Simulation summary

Crystal & Case & Method & Remark & Minimum bond distance r_min(Hf–O) [Å] & Longest Hf–O bond length [Å] & Distance from surface Hf to the bonded F atom of the adsorbate [Å] \\
\hline
a-HfO2 with F coverage of 6.7 nm⁻² & surface Hf atom (bonded to 6 O, and to F of the adsorbate; 3.8 Å below the adsorbate-free surface's top heavy atom; one of 2 alike) beside reacted NF3 (split into NO (with O from the slab, with no bond to the surface) and 3 × F (on Hf)), surface coverage 0.84 nm⁻² & r²SCAN+rVV10 & one small patch, and a learned potential made the glass; the surface is metastable, as it has a lower form; other products may be lower & 2.03 & 2.30 & 2.55 \\